Computed values

Q: What does SevenNet-0 (machine-learned potential) give for PbRu₃O₈ in Cmmm?
A: The enthalpy of formation is -0.98 eV atom⁻¹.

Q: What does TPSS give for InAuSb2 in P3m1 (remark: doubtful: it includes the strain energy of another functional's geometry)?
A: The enthalpy of formation is 0.13 eV atom⁻¹.

Task: estimate the GGA-PBEsol result for a 2D sheet of In₄SSe₅.
Answer: enthalpy of formation -0.48 eV atom⁻¹

Task: estimate the SevenNet-l3i5 (machine-learned potential) result for Mn₆AlIn in Pm3̄.
Answer: enthalpy of formation 0.06 eV atom⁻¹

Q: What does MACE-MPA-0 (machine-learned potential) give for Ba₈Bi₄OH₂ in I4/mmm?
A: The enthalpy of formation is -1.12 eV atom⁻¹.

Task: estimate the LDA result for Sn2CO in R-3m.
Answer: enthalpy of formation 0.10 eV atom⁻¹

Q: What does PBE+U give for EuRu₂Ga₁₀ in Cmcm?
A: The enthalpy of formation is -0.31 eV atom⁻¹.

Q: What does GGA-PBE give for TaVS₅ in Pm (remark: doubtful: it includes the strain energy of another functional's geometry)?
A: The enthalpy of formation is -0.50 eV atom⁻¹.